First-principles data

Formula & Case & Theory & Pd 3d5/2 BE (vs. E$_{F}$, one-point calibration to experiment) [eV] & ΔBE(Pd 3d5/2) vs. the substrate peak [eV] \\
\hline
bare Pd(111) & surface Pd atom (bonded to 9 Pd, and to O of the adsorbate; 0.1 Å above the adsorbate-free surface's top heavy atom) beside intact adsorbed MeOH, coverage 0.95 per nm² & RPBE ΔSCF on r2SCAN+rVV10 geometries & 334.94 & -0.14 \\